a (101) superlattice of rutile TiO2 and SiO2, 2 and 2 cation planes in turn, stress-free, space group P21/c; r2SCAN+rVV10 (remark: not checked against measurements); calculated band gap 2.3 eV
Ti-doped monoclinic HfO$_{2}$ (P21/c) with 9.38% of cation sites substituted, stress-free, one quasi-random Hf29Ti3O64 cell; r2SCAN+rVV10 (remark: not checked against measurements); calculated band gap (counting any defect levels) 3.3 eV
SrTiO$_{3}$ in the perovskite structure with 1 vacant Sr site and 1 vacant O site for every 8 formula units, lowest arrangement found, stress-free, space group Cm; HSE06 on r2SCAN+rVV10 geometries (remark: not checked against measurements); calculated band gap 3.5 eV
oxygen-deficient tetragonal Hf$_{0.25}$Zr$_{0.75}$O$_{2}$ (P42/nmc), 6.25% of O sites vacant with no charge compensation, stress-free, one quasi-random Zr24Hf8O60 cell; r2SCAN+rVV10 (remark: not checked against measurements); calculated band gap (counting any defect levels) 1.0 eV
perovskite PbTiO3, (001) film at -1% biaxial strain, space group P4mm; DD-PBE0 on r2SCAN+rVV10 geometries (remark: not checked against measurements; functionals give different space groups); calculated band gap 2.8 eV
barium-doped ZrO$_{2}$ in the polar Pca2_1 phase, Ba on 3.12% of cation sites with compensating V_O on 1.56% of O sites, (001) film at -3% biaxial strain, one quasi-random Zr31BaO63 cell, lowest unconstrained path found for polarization reversal in 32 formula units; HSE06 on r2SCAN+rVV10 geometries; calculated band gap (at the transition state) 5.2 eV
HfO$_{2}$ with the monoclinic P21/c structure, Sc acceptors on 6.25% of the cation sublattice, O-site vacancies (1.56%) providing charge compensation, stress-free, one quasi-random Hf30Sc2O63 cell; HSE06 on r2SCAN+rVV10 geometries (remark: not checked against measurements); calculated band gap (counting any defect levels) 5.2 eV
Mg,O-codoped wurtzite GaN with 8.33% of the cation sites occupied by Mg and 8.33% of the anion sites by O, stress-free, one quasi-random Ga44Mg4N44O4 cell; hybrid DFT (HSE06) (remark: this method missed its lab check); calculated band gap (counting any defect levels) 3.1 eV
Al-Ta co-doped m-Hf$_{0.5}$Zr$_{0.5}$O$_{2}$ (P21/c), 12.5 cat% Al and 12.5 cat% Ta, stress-free, one quasi-random Hf12Zr12Al4Ta4O64 cell; DFT (LDA) (remark: not checked against measurements); calculated band gap (counting any defect levels) 3.3 eV
Be-doped layered hexagonal ZnO (25% of cation sites, layers held flat), stress-free, one quasi-random Zn36Be12O48 cell; r2SCAN+rVV10 (remark: the same calculation in HSE06 missed its lab check); calculated band gap (counting any defect levels) 2.1 eV
t-phase (P42/nmc) HfO$_{2}$ with La and Sc dopants on 3.12% and 3.12% of the cation sites and compensating vacancies on 1.56% of the O sublattice, stress-free, one quasi-random Hf30LaScO63 cell; HSE06 on r2SCAN+rVV10 geometries (remark: not checked against measurements; the tetragonal cell is distorted, and is tetragonal only on average); calculated band gap (counting any defect levels) 5.9 eV
Ruddlesden-Popper Ba3Zr2O7, (001) film at -2% biaxial strain, space group Ccce; HSE06 on r2SCAN+rVV10 geometries (remark: not checked against measurements); calculated band gap 5.0 eV
antipolar orthorhombic (Pbca) ZrO$_{2}$ doped with 3.12 cat.% Ca, charge-compensated by oxygen vacancies on 1.56% of the O sites, clamped to the polar phase's (111) plane at +2% biaxial strain, in its own lowest orientation, one quasi-random Zr31CaO63 cell; HSE06 on r2SCAN+rVV10 geometries (remark: not checked against measurements); calculated band gap (counting any defect levels) 5.2 eV
rutile phase of TiO$_{2}$, (110) film clamped to the lattice of MoO2, space group Imma; DD-PBE0 on r2SCAN+rVV10 geometries (remark: not checked against measurements); calculated band gap 3.4 eV
antipolar orthorhombic (Pbca) Hf0.5Zr0.5O2 with Sc on 6.25% of the cation sites and compensating vacancies on 1.56% of the O sites, clamped to the polar phase's (001) plane at -1% biaxial strain, in its own lowest orientation, one quasi-random Hf15Zr15Sc2O63 cell; DFT (LDA) (remark: not checked against measurements); calculated band gap (counting any defect levels) 3.5 eV
wurtzite GaN doped with 16.7% Lu on the cation sites, (0001) film at -2% biaxial strain, one quasi-random Ga40Lu8N48 cell; DFT (LDA) (remark: the same calculation in HSE06 missed its lab check); calculated band gap (counting any defect levels) 2.3 eV